Calculated properties

optB88-vdW gives tetradymite (Bi2Te2S) (R-3m) (remark: doubtful: it includes the strain energy of another functional's geometry) a ΔHf of -0.4 eV per atom.